Computed values

the step H<sub>2</sub>O* + I* → HI* + OH* on Mo<sub>3</sub>Si(110) with Si termination was studied in harmonic transition-state theory on RPBE//rev-vdW-DF2, where its log10 of the forward reaction rate per site in s⁻¹ at unit coverages and 200 °C equals 4.1, its log10 of the forward reaction rate per site in s⁻¹ at unit coverages and 300 °C equals 5.5, its log10 of the forward reaction rate per site in s⁻¹ at unit coverages and 400 °C equals 6.5 and its common logarithm of the rate constant of the back reaction in s⁻¹ per site, at 300 °C and unit coverages equals 9.5.
Within harmonic transition-state theory on optB88-vdW//rev-vdW-DF2, the reaction Mo(N(CH3)2)4* + H* → Mo(N(CH3)2)3* + HN(CH3)2* on Si-terminated tetragonal MoSi2(112) (remark: the same calculation in rev-vdW-DF2 missed its lab check on barriers; the path may rise further; only an estimate, as no saddle converged) is found to have a log10 of the forward reaction rate per site in s⁻¹ at unit coverages and 200 °C of 2.1, a log10 of the forward reaction rate per site in s⁻¹ at unit coverages and 300 °C of 3.6, a log10 of the forward reaction rate per site in s⁻¹ at unit coverages and 400 °C of 4.6 and a common logarithm of the rate constant of the back reaction in s⁻¹ per site, at 300 °C and unit coverages of -20.4.
Within harmonic transition-state theory on rev-vdW-DF2, bond scission in CNH<sub>2</sub>* to give NH<sub>2</sub>* and a carbon adatom on Rh(111) with a pre-existing carbon adlayer of 4.0 atoms per nm² (cell cross-section 1.01 nm^2) (remark: this method missed its lab check on clean surfaces' barriers; the layer rearranges into a higher form than its reference, and a lower one may exist) is found to have a log10 of the forward rate constant in s⁻¹ at 200 °C of -8.3, a log10 of the forward rate constant in s⁻¹ at 300 °C of -4.7, a log10 of the forward rate constant in s⁻¹ at 400 °C of -2.2 and a common logarithm of the rate constant of the back reaction in s⁻¹ per site, at 300 °C and unit coverages of 4.2.
Within harmonic transition-state theory on r2SCAN+rVV10//rev-vdW-DF2, the elementary step C<sub>2</sub>H<sub>5</sub>* → C<sub>2</sub>H<sub>4</sub>* + H* at the Al/Ir-terminated (110) surface of IrAl (remark: the same calculation in rev-vdW-DF2 missed its lab check on barriers) is found to have a log10 of the forward rate constant in s⁻¹ at 200 °C of 8.2, a log10 of the forward rate constant in s⁻¹ at 300 °C of 8.9, a log10 of the forward rate constant in s⁻¹ at 400 °C of 9.4 and a common logarithm of the rate constant of the back reaction in s⁻¹ per site, at 300 °C and unit coverages of 1.1.
Within harmonic transition-state theory on RPBE//rev-vdW-DF2, the reaction HI* + F* → HF* + I* on Ru(0001) precovered with 11.8 O per nm² (cell cross-section 1.02 nm^2) (remark: the barrier may be too low, as DFT didn't follow the whole path; DFT didn't follow the whole path) is found to have a log10 of the forward reaction rate per site in s⁻¹ at unit coverages and 200 °C of 8.7, a log10 of the forward reaction rate per site in s⁻¹ at unit coverages and 300 °C of 9.4, a log10 of the forward reaction rate per site in s⁻¹ at unit coverages and 400 °C of 9.8 and a common logarithm of the rate constant of the back reaction in s⁻¹ per site, at 300 °C and unit coverages of -2.2.
the reaction Ni(tmeda)Cl* + Al(CH3)3Cl* → Ni(tmeda)(CH3)Cl* + Al(CH3)2Cl* on Al/Ni-terminated NiAl(110) (tmeda: tetramethylethylenediamine) was studied in harmonic transition-state theory on RPBE//rev-vdW-DF2 (remark: the barrier may be far too high, as the path may not begin at the reactant's lowest pose; only an estimate, as no saddle converged; further bonds break past the saddle), where its log10 of the forward reaction rate per site in s⁻¹ at unit coverages and 200 °C equals -15.9, its log10 of the forward reaction rate per site in s⁻¹ at unit coverages and 300 °C equals -10.8 and its log10 of the forward reaction rate per site in s⁻¹ at unit coverages and 400 °C equals -7.2.
Within harmonic transition-state theory on rev-vdW-DF2, CH<sub>3</sub>N(CH<sub>3</sub>)CH<sub>2</sub>C(CH<sub>3</sub>)(O)O* + O* → CH<sub>3</sub>N(CH<sub>2</sub>)CH<sub>2</sub>C(CH<sub>3</sub>)(O)O* + OH* on Cu(111) (remark: this method missed its lab check on barriers) is found to have a log10 of the forward reaction rate per site in s⁻¹ at unit coverages and 200 °C of 5.1, a log10 of the forward reaction rate per site in s⁻¹ at unit coverages and 300 °C of 6.7, a log10 of the forward reaction rate per site in s⁻¹ at unit coverages and 400 °C of 7.8 and a common logarithm of the rate constant of the back reaction in s⁻¹ per site, at 300 °C and unit coverages of 5.9.
the elementary step Ti(NH<sub>3</sub>)Br<sub>4</sub>* → Ti(NH<sub>2</sub>)Br<sub>4</sub>* + H* at the N/Ti-terminated (100) surface of TiN was studied in harmonic transition-state theory on rev-vdW-DF2 (remark: this method missed its lab check on barriers; a much lower path may exist), where its log10 of the forward rate constant in s⁻¹ at 200 °C equals -3.8, its log10 of the forward rate constant in s⁻¹ at 300 °C equals -1.1, its log10 of the forward rate constant in s⁻¹ at 400 °C equals 0.9 and its common logarithm of the rate constant of the back reaction in s⁻¹ per site, at 300 °C and unit coverages equals 5.5.
Within harmonic transition-state theory on optB88-vdW//rev-vdW-DF2, the elementary step CH<sub>2</sub>NH<sub>2</sub>* + * → CH<sub>2</sub>NH* + H* on Mo(110) (remark: the same calculation in rev-vdW-DF2 missed its lab check on barriers) is found to have a log10 of the forward rate constant in s⁻¹ at 200 °C of 4.4, a log10 of the forward rate constant in s⁻¹ at 300 °C of 5.9, a log10 of the forward rate constant in s⁻¹ at 400 °C of 6.9 and a common logarithm of the rate constant of the back reaction in s⁻¹ per site, at 300 °C and unit coverages of -2.4.
the elementary step SiCl<sub>4</sub>* → SiCl<sub>3</sub>* + Cl* at the Co/Si-terminated (110) surface of CoSi<sub>2</sub> was studied in harmonic transition-state theory on optB88-vdW//rev-vdW-DF2 (remark: the same calculation in rev-vdW-DF2 missed its lab check on barriers; the saddle is mainly another motion than the bond's breaking), where its log10 of the forward rate constant in s⁻¹ at 200 °C equals 6.8, its log10 of the forward rate constant in s⁻¹ at 300 °C equals 7.8, its log10 of the forward rate constant in s⁻¹ at 400 °C equals 8.4, its common logarithm of the rate constant of the back reaction in s⁻¹ per site, at 300 °C and unit coverages equals 0.1 and its log10 γ at 300 °C, γ = reaction probability per gas-surface collision equals -3.6.
the reaction cyclo[C(CH2CH3)(SiCl)CHCHCHCH]* → cyclo[C(CH2CH3)(Si)CHCHCHCH]* + Cl* on Si-terminated IrSi(011) (axes b < a < c) was studied in harmonic transition-state theory on RPBE//rev-vdW-DF2 (remark: the saddle has no imaginary mode on a rigid slab), where its log10 of the forward rate constant in s⁻¹ at 200 °C equals 12.5, its log10 of the forward rate constant in s⁻¹ at 300 °C equals 12.5, its log10 of the forward rate constant in s⁻¹ at 400 °C equals 12.6 and its common logarithm of the rate constant of the back reaction in s⁻¹ per site, at 300 °C and unit coverages equals 8.9.
Within harmonic transition-state theory on r2SCAN+rVV10//rev-vdW-DF2, the elementary step AlH(CH<sub>3</sub>)I* → Al(CH<sub>3</sub>)I* + H* at the Al/Sc-terminated (111) surface of Al<sub>3</sub>Sc (remark: the same calculation in rev-vdW-DF2 missed its lab check on barriers) is found to have a log10 of the forward rate constant in s⁻¹ at 200 °C of 13.0, a log10 of the forward rate constant in s⁻¹ at 300 °C of 13.1, a log10 of the forward rate constant in s⁻¹ at 400 °C of 13.1, a common logarithm of the rate constant of the back reaction in s⁻¹ per site, at 300 °C and unit coverages of 9.8 and a log10 γ at 300 °C, γ = reaction probability per gas-surface collision of 0.0.